Computed values

Task: estimate the r2SCAN on r2SCAN+rVV10 geometries result for a surface Ti atom (bonded to 5 N, and to Si of the adsorbate; level with the adsorbate-free surface's top heavy atom) beside the adsorbed product of the step Si2H6 → SiH3* + SiH3* on clean TiN(100) slab (surface coverage 0.86 nm⁻²) (remark: the product may have lower forms).
Answer: ground-state q_Bader(Ti) 1.76 e and final-state partial charge on Ti from Bader analysis, including the charge of the core hole 1.37 e

Task: estimate the r2SCAN on r2SCAN+rVV10 geometries result for a Ti atom (bonded to 4 O, and to N of the surface) of intact adsorbed Ti(OiPr)4 on pristine β-Si3N4(0001) (surface coverage 0.67 nm⁻²) (remark: the surface is metastable, as it has a lower form; less sure, as electrons probably drifted into a level that the hole pulls down).
Answer: final-state partial charge on Ti from Bader analysis, including the charge of the core hole 1.95 e and adsorbate Bader electron gain in the core-hole state (overstates charge transfer) 0.63

Q: What does r2SCAN on r2SCAN+rVV10 geometries give for a surface Ti atom (bonded to 5 O, and to O of the adsorbate; 1.6 Å below the adsorbate-free surface's top heavy atom; one of 2 alike) beside intact adsorbed Si(nPr)(OMe)3 on hydroxylated anatase TiO2(001) at a terminal OH coverage of 4.7 nm⁻² (surface coverage 0.78 nm⁻²) (remark: the real surface's full reconstruction is left out; less sure, as electrons probably drifted into a level that the hole pulls down)?
A: The final-state partial charge on Ti from Bader analysis, including the charge of the core hole is 2.12 e.

Task: estimate the r²SCAN result for an extra Ti atom in amorphous HfSiO4 (charge +1, mean over cells' lowest sites) (remark: a learned potential made the glass; charge or spin leaves the guest in some cells).
Answer: QTAIM charge of Ti 1.62 e and M_tot 1 μB

Task: estimate the r²SCAN result for Ti interstitial migration in orthorhombic RhSi in Pnma, no. 62 (lattice parameters b < a < c).
Answer: net Bader charge of the Ti atom in the transition state 1.32 e, local magnetic moment on Ti in the transition state 0 μB, V_rel (saddle point) 23.0 Å3, shortest Ti–Rh separation in the transition-state geometry 2.29 angstrom and shortest Ti–Si separation in the transition-state geometry 2.38 angstrom